rhombohedral Ge2MnTe4 (R-3m), (0001) plane strained biaxially by +1%; r²SCAN+rVV10 (remark: doubtful); strain energy: 1.481 meV/atom
rhombohedral CSi5 (R32), (0001) plane strained biaxially by -0.5%; GGA-PBEsol; strain energy: 0.726 meV/atom; mean in-plane stress σ∥ (positive = tensile): -1.432 GPa
monoclinic LiAs3O8 (C2/m), (001) plane strained biaxially by -1.5%; r²SCAN; strain energy: 4.853 meV/atom; mean in-plane stress σ∥ (positive = tensile): -4.124 GPa
tetragonal Ta3B2 (P4/mbm), (110)-plane biaxial strain: -4.5%, cell clamped out of plane; MACE-MPA-0 (machine-learned potential); strain energy: 131.1 meV/atom; mean in-plane stress σ∥ (positive = tensile): -39.74 GPa
chalcopyrite CuGaSe2, sheared by +1.2% between the [110] and [001] axes; PET-OMAD-S (machine-learned potential); strain energy: 0.404 meV/atom; shear stress σs: 0.480 GPa
InGaPSb (R3m), +3% uniaxial strain along [11-20]; SevenNet-l3i5+D3(BJ) (machine-learned potential); strain energy: 3.764 meV/atom; σ (uniaxial, tension positive): 1.491 GPa
monoclinic MnFe2Ni8 (C2/m), +1.2% strain applied along the [100] axis; MEAM (force field); strain energy: 0.890 meV/atom; σ (uniaxial, tension positive): 2.083 GPa
triclinic PdInF6 (P-1), -2.4% strain applied along the [100] axis; r²SCAN; strain energy: 1.180 meV/atom; σ (uniaxial, tension positive): -0.675 GPa
zinc blende HgSe (F-43m), sheared by +2.4% between the [110] and [001] axes; MACE-MPA-0+D3(BJ) (machine-learned potential); strain energy: 0.964 meV/atom; shear stress σs: 0.433 GPa
monoclinic CuV3O8 (C2/m), (010) plane strained biaxially by -0.5%; r²SCAN (remark: doubtful); strain energy: 12.50 meV/atom
trigonal Cd2ZnS2Te (P3m1), +0.75% strain applied along the [1-100] axis; Stillinger-Weber (force field); strain energy: 0.405 meV/atom; σ (uniaxial, tension positive): 0.665 GPa
HfNi7 (P-6m2), +1.2% shear strain between [1-100] and [0001]; MACE-MPA-0 (machine-learned potential); strain energy: 0.298 meV/atom; shear stress σs: 0.666 GPa
weberite-type Ag2Te2O7, (001) plane strained biaxially by +1.5%; MACE-MPA-0 (machine-learned potential); strain energy: 3.447 meV/atom; mean in-plane stress σ∥ (positive = tensile): 2.718 GPa
tetragonal Sr2Au10AlGa (P-4m2), -3% strain applied along the [001] axis; r²SCAN (remark: doubtful); strain energy: 8.452 meV/atom
MgCd2Zn2O5 (I-4m2), -1.6% biaxial strain in the (001) plane; MACE-MPA-0 (machine-learned potential); strain energy: 1.845 meV/atom; mean in-plane stress σ∥ (positive = tensile): -1.325 GPa
hexagonal PtAu5 (P-62m), -2% strain applied along the [1-100] axis; EAM (force field); strain energy: 2.191 meV/atom; σ (uniaxial, tension positive): -2.369 GPa
orthorhombic Ti2FeIr2PdZnGa (I212121), -1.2% strain applied along the [100] axis; SevenNet-l3i5 (machine-learned potential) (remark: doubtful: it relaxed to a cell whose proportions differ from the given one's by over 8%); strain energy: 0.273 meV/atom; σ (uniaxial, tension positive): -0.596 GPa
trigonal NbMoTe4 (P-3m1), (0001)-plane biaxial strain: +2%, cell clamped out of plane; r²SCAN+rVV10 (remark: doubtful: two programs disagree under rev-vdW-DF2); strain energy: 9.014 meV/atom
tetragonal Bi2O2Se (I4/mmm), -2.4% strain applied along the [100] axis; PET-OMat-S (machine-learned potential); strain energy: 3.706 meV/atom; σ (uniaxial, tension positive): -2.436 GPa
La2Ir3CuGa4 (P-4m2), +2% biaxial strain in the (110) plane, other dimensions held; PET-OMAD-S (machine-learned potential); strain energy: 11.01 meV/atom; mean in-plane stress σ∥ (positive = tensile): 4.553 GPa
trigonal TiMoTaO6 (P-31c), -3% strain applied along the [11-20] axis; SevenNet-0 (machine-learned potential); strain energy: 6.106 meV/atom; σ (uniaxial, tension positive): -5.617 GPa
WNi7 (Fm-3m), +2.4% uniaxial strain along [111], other dimensions held; MEAM (force field); strain energy: 8.886 meV/atom; σ (uniaxial, tension positive): 10.03 GPa
D019 WCo3 (P63/mmc), -0.8% biaxial strain in the (10-10) plane; EAM (force field); strain energy: -27.23 meV/atom; mean in-plane stress σ∥ (positive = tensile): 7.898 GPa
fcc Au, +2.4% strain along the [110] axis, no transverse cell relaxation; DFT-LDA (remark: doubtful: the k-mesh, or the interpolation on it, may be too coarse); strain energy: 5.182 meV/atom; σ (uniaxial, tension positive): 4.360 GPa
trigonal TiNb3CN3 (P3m1), (0001) plane strained biaxially by -0.8%; PET-OMAD-S (machine-learned potential); strain energy: 1.062 meV/atom; mean in-plane stress σ∥ (positive = tensile): -2.068 GPa
tetragonal La2CoNiCu2Si4 (P4mm), (110) plane strained biaxially by +3%; GGA-PBEsol; strain energy: 17.28 meV/atom; mean in-plane stress σ∥ (positive = tensile): 5.565 GPa
FeCo2Sn (P4/mmm), +1.6% biaxial strain in the (001) plane, other dimensions held; GGA-PBEsol (remark: doubtful); strain energy: 6.159 meV/atom
orthorhombic Ti3Co5 (Cmmm), +1% strain along the [001] axis, no transverse cell relaxation; MEAM (force field); strain energy: 0.949 meV/atom; σ (uniaxial, tension positive): 2.481 GPa
CrB-type NbB, -1% strain applied along the [100] axis; PET-OMAD-S (machine-learned potential); strain energy: 1.199 meV/atom; σ (uniaxial, tension positive): -3.424 GPa
monoclinic Ag7Al3 (C2/m), sheared by +0.75% between the [001] and [010] axes; SevenNet-l3i5 (machine-learned potential); strain energy: 0.052 meV/atom; shear stress σs: 0.128 GPa
In5Ga2AlN8 (P3m1), +2.25% shear strain between [1-100] and [11-20]; GGA-PBEsol; strain energy: 1.436 meV/atom; shear stress σs: 1.487 GPa
wurtzite GaAs, sheared by +1.8% between the [0001] and [1-100] axes; GFN1-xTB (tight binding); strain energy: 0.565 meV/atom; shear stress σs: 0.428 GPa